BaRhPb3 (I4mm) by vdW-DF-C09 → formation energy -0.38 eV atom⁻¹